DFT results

formula  symmetry  lab value  functional  remark  formation enthalpy [eV/atom]
HfCr2N  Cmmm  -  RPA@r2SCAN  -  -0.49
LiNi5  Cmmm  -  MS0  doubtful: it includes the strain energy of another functional's geometry  0.02
Ag3Sn  P63/mmc  Ag3Sn (Pmmn): formation enthalpy = -16.8 kJ/mol (298 K)  DFT-PBEsol  -  -0.05
Rb2PbSe2  Ibam, orthorhombic  -  hybrid DFT (HSE06)  -  -0.94